First-principles data

| Formula | Space group | Case | Method | Remark | Result |
|---|---|---|---|---|---|
| Mg5ZnSe (magnesium zinc selenide) | P4/mmm | - | r²SCAN | - | density of electronic states g(E) within roughly 0.2 eV on either side of the Fermi level 0.336 states/eV per atom |
| EuCo2Ge2 | I4/mmm | - | PBEsol+SOC | - | density of electronic states g(E) within roughly 0.2 eV on either side of the Fermi level 1.294 states/eV per atom; maximum local spin moment 6.400 μ_B; max. abs. orbital moment on a single atom 0.448 μ_B |
| VPtGa intermetallic | P-62m | - | HSE06 | - | density of electronic states g(E) within roughly 0.2 eV on either side of the Fermi level 0.337 states/eV per atom; spin polarisation of the electronic states near the Fermi level 31.38 %; maximum local spin moment 2.040 μ_B |
| AgCu8 | I4/mmm | +2.4% biaxial strain in the (001) plane | WC | doubtful: the k-mesh, or the interpolation on it, may be too coarse | density of electronic states g(E) within roughly 0.2 eV on either side of the Fermi level 0.300 states/eV per atom |
| ZrSi3CGe3 | R3m | - | PBEsol | - | density of electronic states g(E) within roughly 0.2 eV on either side of the Fermi level 0.132 states/eV per atom |
| Ti4TaCo3 intermetallic | P4/mmm | uniaxial strain ∥ [110]: +0.8% | r2SCAN+rVV10 | - | density of electronic states g(E) within roughly 0.2 eV on either side of the Fermi level 0.956 states/eV per atom; strain energy per atom 0.343 meV atom⁻¹; longitudinal stress in uniaxial tension (+) or compression (−) 1.225 GPa |
| Ta3Ru intermetallic | P4/mmm | - | LDA | - | density of electronic states g(E) within roughly 0.2 eV on either side of the Fermi level 0.464 states/eV per atom; avg. Fermi velocity v_F 5.357 10⁵ m/s |
| Ti5W intermetallic | P4/mmm | - | HSE06 | - | density of electronic states g(E) within roughly 0.2 eV on either side of the Fermi level 1.276 states/eV per atom |
| TiNbCN | P21/m | - | WC | - | density of electronic states g(E) within roughly 0.2 eV on either side of the Fermi level 0.332 states/eV per atom |
| CaLaPt | Cmcm | - | vdW-DF-cx | - | density of electronic states g(E) within roughly 0.2 eV on either side of the Fermi level 0.821 states/eV per atom |
| Ta4AlW5 intermetallic | P4/mmm | +0.5% (001) biaxial strain | r²SCAN | - | density of electronic states g(E) within roughly 0.2 eV on either side of the Fermi level 0.667 states/eV per atom; strain energy per atom 0.865 meV atom⁻¹; half-trace of the in-plane stress tensor (compression negative) 1.956 GPa |
| La2Rh4NiPdB2 | I4/mmm | uniaxial strain ∥ [001]: +1.5% | r2SCAN+rVV10+SOC | - | density of electronic states g(E) within roughly 0.2 eV on either side of the Fermi level 0.174 states/eV per atom; strain energy per atom 2.289 meV atom⁻¹; longitudinal stress in uniaxial tension (+) or compression (−) 3.205 GPa |